Computed values

* B3 magnesium selenide, -0.75% biaxial strain parallel to (110): SCAN calculated bandgap energy 3.3 eV; vs observed: unstrained MgSe (zinc blende, F-43m): band gap 4.05 eV (300 K)
* Sn3HgPb2Se6 (C2/m): GGA-PBEsol B0 38 GPa
* AlGa2ZnIr2Ti3 (Amm2): SOGGA11 density of states within about 0.2 eV of the Fermi energy 0.802 states/eV per atom
* ordered Hf0.5Ti0.5GeSi (C2): rSCAN density of states within about 0.2 eV of the Fermi energy 0.326 states/eV per atom
* ZrCuIn (F-43m): HSE (remark: without LO-TO splitting) highest optical phonon frequency at Γ 214 cm^-1
* ordered Cs0.5Rb1.5KAs (P3m1), +1% strain applied along the [0001] axis: r²SCAN mean ε_trans -0.184 %
* ordered Sc0.5Al0.25Ga0.25N (C2/m), +1.2% biaxial strain parallel to (001): BLYP strain-induced change in total energy 2.291 meV/atom, mean in-plane stress σ∥ (positive = tensile) 2.683 GPa
* TlAgS (P-6m2): N12 volume per atom 24 A^3/atom